Formula & Space group & Case & Functional & Remark & Substitution energy [eV] \\
\hline
Cu2In3 & P-3m1 & Zn substituting for In (11-fold site), 1 in 18 & N12 & doubtful: it includes the strain energy of another functional's geometry & -0.05 \\
MgLa2SnO6 & R-3 & Zr_La center, site fraction 1/6 & r²SCAN & - & 2.68 \\
CdInAlSe4 & I-4 & Cl_Se center, site fraction 1/20 & PET-OMat-S (machine-learned potential) & - & -0.40 \\
Sr3Ga2Sn3 & P21/m & Zn_Sn center (9-fold site), site fraction 1/12 & r²SCAN+rVV10 & - & 0.88 \\
YMn2PN & Cmcm & La_Y center, site fraction 1/6 & MACE-MPA-0 (machine-learned potential) & - & 0.46 \\
KCu2NbSe4 & Pm & Te_Se center (next to 1 Cu and 1 Nb), site fraction 1/16 & PET-OMat-S (machine-learned potential) & - & 0.58 \\
Rb2LiAsO4 & P21 & Ba_Rb center (7-fold site), site fraction 1/8 & r²SCAN & - & -0.25 \\
HfSn3S5Se3 & Cm & I_Se center (site 2 of 3), site fraction 1/6 & r²SCAN+rVV10+SOC & doubtful: it includes the strain energy of another functional's geometry & -0.02 \\
BaH2O7Cl2 & C2/c & Te substituting for Cl, 1 in 4 & GGA-PBEsol & - & -1.46 \\
wurtz-stannite Cu2HgSiS4 & - & Au_Hg center, site fraction 1/4 & DFT-LDA & doubtful: it includes the strain energy of another functional's geometry & 0.80 \\
SrO2 & Cmcm & La_Sr center, site fraction 1/12 & WC & doubtful: it includes the strain energy of another functional's geometry & -1.65 \\
HfZr2NbN4 & P4/mmm & Ti substituting for Zr, 1 in 8 & r²SCAN & - & 0.16 \\
WZn6 & Fm-3m & Cr_W center, site fraction 1/4 & DFT-LDA & doubtful: it includes the strain energy of another functional's geometry & 0.13 \\
NbSn3S7Se & P3m1 & Ga substituting for Sn (site 3 of 3), 1 in 9 & TM & doubtful: it includes the strain energy of another functional's geometry & 0.81 \\
BaSrHgSn & F-43m & Si_Sn center, site fraction 1/8 & r²SCAN & - & 1.03 \\
NaBi2 & Fd-3m & Sn_Bi center, site fraction 1/16 & GGA-PBEsol & doubtful & 0.27 \\
YPtAs & P63/mmc & Hf substituting for Y (site 1 of 2), 1 in 12 & MS-B86bl & doubtful: it includes the strain energy of another functional's geometry & 1.77 \\
YInGeS4 & P21 & Sc substituting for Y, 1 in 4 & rMS-RPBEl & doubtful: it includes the strain energy of another functional's geometry & 0.92 \\
HgZnSeTe & P-4m2 & Ga substituting for Zn (next to 4 Se), 1 in 8 & AM05 & doubtful: it includes the strain energy of another functional's geometry & 0.44 \\
Y2Pd6P3 & P31m & S substituting for P, 1 in 9 & PET-OMat-S (machine-learned potential) & - & 0.54 \\
TiTa3RuCo7 & R3m & Pd_Ru center, site fraction 1/4 & GGA-PBEsol & - & 0.29 \\
NbS & P3m1 & Cu_Nb center, site fraction 1/18 & MACE-MPA-0 (machine-learned potential) & - & 1.67 \\
CuCo2Te4 & I41/amd & Sb substituting for Te, 1 in 16 & HSE & - & 0.76 \\
Ta4CuGa & I422 & Co_Cu center, site fraction 1/4 & GGA-PBEsol & - & -0.57 \\
CsCl-type RhIn & Pm-3m & Sn_In center, site fraction 1/16 & r²SCAN & - & 0.37 \\
Zr5Si3 & Fmmm & W_Zr center (14-fold site), site fraction 1/20 & TM & doubtful: it includes the strain energy of another functional's geometry & 0.49 \\
Al3P2Sb & I-4m2 & Hg substituting for Al (next to 2 P and 2 Sb), 1 in 15 & HSE & doubtful: it includes the strain energy of another functional's geometry & 1.61 \\
rock-salt HfC & Fm-3m & Sn_Hf center, site fraction 1/16 & r²SCAN & - & 6.16 \\
Cs2NbSeCl5 & I4mm & S_Se center, site fraction 1/4 & GGA-PBEsol & - & -0.40 \\
Ti3AlC & R-3m & Sn substituting for Al, 1 in 7 & BEEF-vdW & doubtful: it includes the strain energy of another functional's geometry & 0.04 \\
Zr2MoFe3 & R-3m & Hf substituting for Zr, 1 in 12 & r²SCAN & - & -0.06 \\
Nb3B4 & C2/m & Na substituting for Nb (12-fold site), 1 in 15 & r²SCAN & - & 2.97 \\